Simulation summary

DFT (PBE) run on YGa in I41/amd finished: net spin moment = 0.00 μB/atom
r2SCAN+U run on LiNi(SO4)(OH) in P-1 finished: net spin moment = 0.00 μB/atom
r2SCAN meta-GGA run on Co6Ga5Ge2 in R-3m finished: B0 = 175 GPa
r2SCAN meta-GGA run on rhombohedral GdHfN2 in R-3m finished: largest atom-resolved magnetic moment = 6.91 μ_B, saturation magnetisation μ_0M_s = 0.00 T, modulus of the electron spin polarization P(EF) = 0.0 %, E(lowest non-FM order) − E(FM) = -1 meV per magnetic atom